Calculated properties

According to r2SCAN, rhombohedral Lu3AlO6 (R-3, no. 148) has an energy above hull of 33 meV/atom, a cohesive energy of 7.07 eV/atom and a density of 8.71 g/cm³.